Calculated properties

At the LAK level, NbC in Immm shows a density of states within about 0.4 eV of the Fermi energy of 0.351 states/eV per atom.
According to MVS, Fe2 Nb3 W1 in P4/mmm (ferromagnetic (110) planes stacked antiferromagnetically) has a density of states within about 0.4 eV of the Fermi energy of 1.031 states/eV per atom and a max. atomic spin moment m_s of 2.429 μB.
According to r2SCAN, Al3 Ba1 Cu6 Eu2 in C2/m (+2.4% equibiaxial strain in (010)) has a density of states within about 0.4 eV of the Fermi energy of 1.261 states/eV per atom, a DOS spin polarization near E_F of 63.29 % and a max. atomic spin moment m_s of 6.537 μB.
According to r2SCAN, Pd1 V2 in Fmmm has a density of states within about 0.4 eV of the Fermi energy of 1.002 states/eV per atom.